Calculated properties

We ran DFT-r2SCAN on MgZrIr₂ in Fm3̄m, cubic and found that its bulk modulus K is 194 GPa.